{"formula": "diamond-cubic Ge", "sg": "Fd-3m", "case": "tin-vacancy complex, at the measured lattice, charge -2, atom: Ge with 3 Ge at 2.46 to 2.50 Å and 1 Sn at 2.85 Å, 2.3 Å from the defect", "xc": "r²SCAN", "ground-state partial charge on germanium from Bader analysis [e]": -0.08, "shift in the QTAIM atomic charge of Ge from its value in the defect-free crystal [e]": -0.08}